## Si at the Σ5 (310)[001] symmetric tilt boundary in body-centred cubic Mo, replacing Mo, 1.27 solute atoms per nm²
r2SCAN + Landauer transport results
remark: this method missed its lab check on pure metals' clean boundaries
added area-specific resistance vs. the undoped boundary: 0.104 fΩ m²
Sharvin-corrected specific resistance: 0.771 fΩ m²
mean electron reflection probability: 48.6 %
area-normalized Landauer conductance: 0.6305 ×10¹⁵ S/m²

## Co at the Σ11 (113)[1-10] symmetric tilt grain boundary in fcc Ir, substituting for Ir, 1.17 solute atoms per nm²
LDA + Landauer transport results
remark: the same calculation in r2SCAN missed its lab check on pure metals' clean boundaries; what a magnetic solute adds depends strongly on the functional; may not be converged
added area-specific resistance vs. the undoped boundary: 0.022 fΩ m²
Sharvin-corrected specific resistance: 0.298 fΩ m²
mean electron reflection probability: 38.1 %
area-normalized Landauer conductance: 1.276 ×10¹⁵ S/m²

## Zn at the Σ5 (210)[001] symmetric tilt grain boundary in fcc Rh, substituting for Rh, 3.1 solute atoms per nm²
r2SCAN + Landauer transport results
remark: this method missed its lab check on pure metals' clean boundaries; may not be converged
added area-specific resistance vs. the undoped boundary: 0.198 fΩ m²
Sharvin-corrected specific resistance: 0.507 fΩ m²
mean electron reflection probability: 54.4 %
area-normalized Landauer conductance: 1.073 ×10¹⁵ S/m²

## Cu_Al substitution at the Σ3 (112)[1-10] STGB in CsCl-type NiAl, solute coverage of 2.49 nm⁻²
LAK + Landauer transport results
remark: the same calculation in r2SCAN missed its lab check on pure metals' clean boundaries; may not be converged
added area-specific resistance vs. the undoped boundary: 0.046 fΩ m²
Sharvin-corrected specific resistance: 0.352 fΩ m²
mean electron reflection probability: 26.9 %
area-normalized Landauer conductance: 0.7638 ×10¹⁵ S/m²

## Cl on the Si site at the (111) twin boundary in MnP-type NiSi, solute coverage of 2.63 nm⁻²
r2SCAN + Landauer transport results
remark: this method missed its lab check on pure metals' clean boundaries; may not be converged
added area-specific resistance vs. the undoped boundary: 0.63 fΩ m²
Sharvin-corrected specific resistance: 2.18 fΩ m²
mean electron reflection probability: 57.2 %
area-normalized Landauer conductance: 0.2620 ×10¹⁵ S/m²

## oxygen as an impurity at the asymmetrical 86° (8 -9 1 5)//(4 -3 -1 -15) boundary in h.c.p. ruthenium, lowest configuration found in the search, areal density 7.72 solute atoms/nm²
r2SCAN + Landauer transport results
remark: this method missed its lab check on pure metals' clean boundaries; the solute changed the boundary's structure; a lower structure may exist
added area-specific resistance vs. the undoped boundary: 0.179 fΩ m²
Sharvin-corrected specific resistance: 0.993 fΩ m²
1 − T̄ for electrons incident from the (8 -9 1 5) grain (T̄ = mean transmission probability): 59.3 %
1 − T̄ for electrons incident from the (4 -3 -1 -15) grain (T̄ = mean transmission probability): 64.6 %
area-normalized Landauer conductance: 0.6241 ×10¹⁵ S/m²

## Zn at the Σ5 CSL twist boundary on the (001) plane of fcc Cu, replacing Cu, 1.56 solute atoms per nm²
PBEsol + Landauer transport results
remark: the same calculation in r2SCAN missed its lab check on pure metals' clean boundaries; may not be converged
added area-specific resistance vs. the undoped boundary: 0 fΩ m²
Sharvin-corrected specific resistance: 0.160 fΩ m²
mean electron reflection probability: 15.1 %
area-normalized Landauer conductance: 0.9427 ×10¹⁵ S/m²

## interstitial O at the Σ3 (112)[1-10] symmetric tilt grain boundary in CsCl-type RuAl, 4.59 solute atoms per nm²
LAK + Landauer transport results
remark: the same calculation in r2SCAN missed its lab check on pure metals' clean boundaries
added area-specific resistance vs. the undoped boundary: 0.735 fΩ m²
Sharvin-corrected specific resistance: 1.43 fΩ m²
mean electron reflection probability: 66.1 %
area-normalized Landauer conductance: 0.4617 ×10¹⁵ S/m²

## interstitially C-doped Σ17 (1 -5 5)/(-7 -1 1) asymmetric GB (61.9°) in CoSi2 (C1, fluorite), number 56 of 107 candidate sites, most stable first, ranked by a machine-learned force field, solute areal density 0.99 nm⁻²
PBEsol + Landauer transport results
remark: the same calculation in r2SCAN missed its lab check on pure metals' clean boundaries; may depend on the cell's size; may not be converged
added area-specific resistance vs. the undoped boundary: 0 fΩ m²
Sharvin-corrected specific resistance: 2.86 fΩ m²
1 − T̄ for electrons incident from the (1 -5 5) grain (T̄ = mean transmission probability): 69.8 %
1 − T̄ for electrons incident from the (-7 -1 1) grain (T̄ = mean transmission probability): 69.6 %
area-normalized Landauer conductance: 0.2436 ×10¹⁵ S/m²